Calculated properties

According to hybrid DFT (HSE06), a near-interface Ga vacancy, SiO2 on (1-100) GaN (in GaN, 6.2 Å from interface 2, bonded to 4 N atoms) (remark: one site in one model; a metastable level; the defect moves or rebonds away from this site; a broken-symmetry spin state; this method missed its lab check) has a thermodynamic charge-state transition energy (+2/+1) from the valence band top of GaN of 1.13 eV, an energy from the +2/+1 defect transition level up to the GaN CBM of 2.09 eV, an ε(+2/+1) − E_VBM, a-SiO2 of 2.40 eV and a trap depth below the conduction band of amorphous SiO2, +2/+1 transition of 5.08 eV. At the hybrid DFT (HSE06) level, a Ga vacancy near the interface of pseudomorphic Al0.5Ga0.5N on GaN(0001) (4.2 Å into the GaN from interface 2, the N face, (000-1), of GaN against Al0.5Ga0.5N, at a site bonded to 4 N) (remark: one site in one model; a metastable level; the defect moves or rebonds away from this site; this method missed its lab check) shows a thermodynamic charge-state transition energy (+3/+2) from the valence band top of GaN of 0.94 eV, an energy from the +3/+2 defect transition level up to the GaN CBM of 2.27 eV, a thermodynamic charge-state transition energy (+3/+2) from the valence band top of Al0.5Ga0.5N of 1.20 eV and an energy from the +3/+2 defect transition level up to the Al0.5Ga0.5N CBM of 2.95 eV. According to TASK, N on O's site near the interface of Al2SiO5 on GaN(0001) (0.8 Å into the amorphous Al2SiO5 from interface 1, the Ga face, (0001), of GaN against Al2SiO5, at a site bonded to 2 Al + 1 Ga) (remark: one site in one model; a metastable level in HSE06; not converged with the cell's size; the same calculation in HSE06 missed its lab check) has a thermodynamic charge-state transition energy (+2/+1) from the valence band top of GaN of 1.09 eV. According to HISS, an N dangling bond (backed by two Si) with O in place of the N near the interface of Si3N4 on the polar faces of GaN (2.5 Å into the amorphous Si3N4 from interface 2, the N face, (000-1), of GaN against Si3N4) (remark: one site in one model; one charge is only metastable; the same calculation in HSE06 missed its lab check) has a thermodynamic charge-state transition energy (-1/-2) from the valence band top of GaN of 4.09 eV. At the TASK level, an O vacancy near the interface of HfO2 on GaN(0001) (3.7 Å into the amorphous HfO2 from interface 1, the Ga face, (0001), of GaN against HfO2, at a site bonded to 3 Hf) (remark: one site in one model; one charge is only metastable; the glass itself may hold the carrier; not converged with the cell's size; the same calculation in HSE06 missed its lab check) shows a thermodynamic charge-state transition energy (+1/0) from the valence band top of GaN of 3.72 eV. According to TASK, substitutional C on the N site near the interface of Al0.25Ga0.75N grown pseudomorphically on GaN(0001) (4.2 Å deep in GaN, interface 1, Ga-face (0001) GaN/Al0.25Ga0.75N) (remark: one site in one model; the same calculation in HSE06 missed its lab check) has a thermodynamic charge-state transition energy (0/-1) from the valence band top of GaN of 0.43 eV. At the DFT (r2SCAN) level, O_i near the Al2O3/GaN(0001) interface (0.1 Å into the amorphous Al2O3 from interface 2, the N face, (000-1), of GaN against Al2O3, bonded to 3 Al at charge 0, bonded to 3 Al at charge -2) (remark: one site in one model; a metastable level in HSE06; includes a wider rearrangement of the stack; the defect moves or rebonds away from this site; not converged with the cell's size; its depth differs with its charge; the same calculation in HSE06 missed its lab check) shows a thermodynamic charge-state transition energy (0/-1) from the valence band top of GaN of 1.04 eV and a thermodynamic charge-state transition energy (-1/-2) from the valence band top of GaN of 0.62 eV.